We ran GGA-PBEsol on O at the Al(111)/TiN(111) coincidence interface with Ti-terminated TiN (one impurity atom per 0.90 nm², near-coincidence match of 13:12 surface cells, in-plane rotation 16.1°, misfit accommodated by straining TiN -1.7% and -1.7%) (remark: not checked against measurements; an idealized interface, with no sites tried inside the TiN) and found that its segregation energy from an interstitial site in bulk Al (negative if bound) (most stable site) is -0.44 eV.